With LAK on r2SCAN geometries, we obtain for an O atom (neighbours Ga at 1.86 Å (which has 4 O), Ga at 1.87 Å (3 O), Ga at 1.94 Å (4 O); 3.0 Å from the defect) at an O vacancy holding two H (charge +1; as H2; the missing O was bonded to 1 Ga and 2 Zn; nearest metals Ga at 1.8 Å, Zn at 2.6 Å, Zn at 2.8 Å, In at 3.1 Å and Ga at 3.7 Å) in InGaZnO4 (amorphous, low density, 4.75 g/cm³) (remark: a learned potential made the glass; the structure isn't a minimum in HSE06; this form is never the stable one in HSE06) a local s spin magnetization inside the PAW sphere of 0.005 electrons and a l = 1 projected spin population in the atom's PAW augmentation sphere of 0.059 electrons.